DFT results

elemental silicon (Si) [Fd-3m], Si PKA, 144-atom simulation box at 0 K, one trajectory at recoil energy 14.3 eV, 4 bonded Si neighbours, knock-on along [0.84 -0.49 -1] at 15° to the direction towards one of them, Si atom 2.3 Å forward along the recoil axis and 0.6 Å off it by r2SCAN molecular dynamics (remark: from the last frame, without relaxing) -> number of surviving Si vacancies 1, final count of defect atoms (interstitials + shifted atoms + antisites) 1, number of atoms that replaced another atom of the same element 0.00, final PKA displacement 0.5 Å